Computed values

Task: estimate the r²SCAN result for SrLa$_{2}$Pd$_{9}$ [R$\bar{3}$m, rhombohedral].
Answer: CIE 1976 lightness 78, a* 3, CIELAB b* 4 and metric chroma C*$_{ab}$ 5

Task: estimate the r²SCAN result for Pt2RhSi [Fmmm].
Answer: CIE 1976 lightness 80, a* 0.00, CIELAB b* 0.00 and metric chroma C*$_{ab}$ 1

Q: What does r²SCAN give for Ca$_{2}$Pt$_{2}$Al$_{3}$Sn [Cm, monoclinic]?
A: The CIE 1976 lightness is 74, the a* is 0.00, the CIELAB b* is -1 and the metric chroma C*$_{ab}$ is 1.

Task: estimate the r²SCAN result for Y$_{2}$FeNiC [P4/mmm, tetragonal].
Answer: CIE 1976 lightness 75, a* -2, CIELAB b* 6 and metric chroma C*$_{ab}$ 6

Task: estimate the r²SCAN result for BaZn3Ga4 [P4/mmm].
Answer: CIE 1976 lightness 83, a* -1, CIELAB b* -3 and metric chroma C*$_{ab}$ 3

Q: What does r²SCAN give for Pd$_{3}$Pt$_{2}$In$_{2}$ [C2/m, monoclinic]?
A: The CIE 1976 lightness is 80, the a* is 1, the CIELAB b* is 5 and the metric chroma C*$_{ab}$ is 5.

Task: estimate the r²SCAN result for V$_{12}$Pt$_{3}$Si [Pmmm, orthorhombic].
Answer: CIE 1976 lightness 86, a* -2, CIELAB b* 4 and metric chroma C*$_{ab}$ 4

Task: estimate the r²SCAN result for ZrGaH [Pnma, orthorhombic].
Answer: CIE 1976 lightness 77, a* -1, CIELAB b* 2 and metric chroma C*$_{ab}$ 2

Task: estimate the r²SCAN result for BaAu$_{2}$Ga$_{5}$ [C2/m, monoclinic].
Answer: CIE 1976 lightness 85, a* 0.00, CIELAB b* -1 and metric chroma C*$_{ab}$ 1

Q: What does r²SCAN give for Zr$_{2}$WRu$_{5}$B$_{2}$ [P4/mbm, tetragonal]?
A: The CIE 1976 lightness is 80, the a* is 1, the CIELAB b* is 1 and the metric chroma C*$_{ab}$ is 2.

Q: What does r²SCAN give for RbTe$_{2}$O$_{6}$ [Fd$\bar{3}$m, cubic]?
A: The CIE 1976 lightness is 32, the a* is 52, the CIELAB b* is 22 and the metric chroma C*$_{ab}$ is 56.

Q: What does r²SCAN give for Mg$_{3}$NiPd$_{2}$ [P4/mmm, tetragonal]?
A: The CIE 1976 lightness is 81, the a* is 5, the CIELAB b* is 7 and the metric chroma C*$_{ab}$ is 8.

Q: What does r²SCAN give for Nb$_{4}$ZnC$_{2}$Sb [P$\bar{6}$m2, hexagonal]?
A: The CIE 1976 lightness is 77, the a* is 2, the CIELAB b* is 2 and the metric chroma C*$_{ab}$ is 3.

Q: What does r²SCAN give for CaMg$_{4}$Rh$_{2}$ [P4$_{2}$/mnm, tetragonal]?
A: The CIE 1976 lightness is 83, the a* is 0.00, the CIELAB b* is 4 and the metric chroma C*$_{ab}$ is 4.

Task: estimate the r²SCAN result for Sc$_{3}$Mg [P4/mmm, tetragonal].
Answer: CIE 1976 lightness 78, a* 1, CIELAB b* 5 and metric chroma C*$_{ab}$ 5

Q: What does r²SCAN+rVV10 give for RbAg$_{2}$Br$_{4}$ [P4$_{2}$/mmc, tetragonal]?
A: The CIE 1976 lightness is 44, the a* is 34, the CIELAB b* is 30 and the metric chroma C*$_{ab}$ is 45.

Q: What does r²SCAN give for YScMo2C3 [Cm]?
A: The CIE 1976 lightness is 73, the a* is 1, the CIELAB b* is 1 and the metric chroma C*$_{ab}$ is 2.

Q: What does r²SCAN give for AgMn$_{2}$S$_{4}$ [Fd$\bar{3}$m, cubic]?
A: The CIE 1976 lightness is 63, the a* is -7, the CIELAB b* is -4 and the metric chroma C*$_{ab}$ is 8.

Q: What does r²SCAN give for Ti6RhAu [Pm-3]?
A: The CIE 1976 lightness is 83, the a* is -2, the CIELAB b* is 13 and the metric chroma C*$_{ab}$ is 13.

Q: What does r²SCAN give for Nb$_{4}$GeC$_{2}$S [P$\bar{6}$m2, hexagonal]?
A: The CIE 1976 lightness is 79, the a* is 0.00, the CIELAB b* is 7 and the metric chroma C*$_{ab}$ is 7.

Q: What does r²SCAN give for Ca3AuZn3 [C2/m]?
A: The CIE 1976 lightness is 84, the a* is 3, the CIELAB b* is 4 and the metric chroma C*$_{ab}$ is 5.

Q: What does r²SCAN give for Hf$_{2}$RuRh [Fm$\bar{3}$m, cubic]?
A: The CIE 1976 lightness is 70, the a* is 3, the CIELAB b* is 4 and the metric chroma C*$_{ab}$ is 5.

Q: What does r²SCAN give for Fe$_{12}$NiGe$_{3}$ [Pm$\bar{3}$m, cubic]?
A: The CIE 1976 lightness is 81, the a* is -4, the CIELAB b* is 4 and the metric chroma C*$_{ab}$ is 6.

Task: estimate the r²SCAN result for RhIrGe4 [C2/c].
Answer: CIE 1976 lightness 79, a* 3, CIELAB b* 8 and metric chroma C*$_{ab}$ 8

Q: What does r²SCAN give for Sc6Ir5In [Immm]?
A: The CIE 1976 lightness is 72, the a* is 8, the CIELAB b* is 16 and the metric chroma C*$_{ab}$ is 18.

Q: What does r²SCAN give for MnAl$_{3}$ [I4/mmm, tetragonal]?
A: The CIE 1976 lightness is 82, the a* is -2, the CIELAB b* is -2 and the metric chroma C*$_{ab}$ is 2.

Q: What does r²SCAN+rVV10 give for Zr2PTe2 [R-3m]?
A: The CIE 1976 lightness is 70, the a* is -3, the CIELAB b* is 1 and the metric chroma C*$_{ab}$ is 3.

Q: What does r²SCAN give for Sr2GaSn3 [Cm]?
A: The CIE 1976 lightness is 78, the a* is 1, the CIELAB b* is -2 and the metric chroma C*$_{ab}$ is 2.

Q: What does r²SCAN give for Sr2NiIn2Sn4 [I4/mmm]?
A: The CIE 1976 lightness is 86, the a* is 1, the CIELAB b* is 4 and the metric chroma C*$_{ab}$ is 4.

Task: estimate the r²SCAN result for CaPd$_{2}$Ga [R$\bar{3}$m, rhombohedral].
Answer: CIE 1976 lightness 75, a* -2, CIELAB b* -3 and metric chroma C*$_{ab}$ 3

Task: estimate the r²SCAN result for W4Mo5 [I4/mmm].
Answer: CIE 1976 lightness 80, a* 1, CIELAB b* 0.00 and metric chroma C*$_{ab}$ 1

Task: estimate the r²SCAN result for Sc$_{3}$PuS$_{4}$ [R$\bar{3}$m, rhombohedral].
Answer: CIE 1976 lightness 79, a* -1, CIELAB b* 26 and metric chroma C*$_{ab}$ 26